DFT results

Be-doped antipolar orthorhombic Pbca Hf₀.₅Zr₀.₅O₂ with 3.12% Be on the cation sites and 1.56% charge-compensating O vacancies on the O sites (clamped to the polar phase's (111) plane at 0% biaxial strain, in its own lowest orientation, one quasi-random Zr16Hf15BeO63 cell) was studied in r2SCAN+rVV10, where its mean net Bader charge of Be equals 1.76 e, its mean net Bader charge of Hf equals 2.73 e, its mean net Bader charge of Zr equals 2.69 e and its mean net Bader charge of O equals -1.36 e.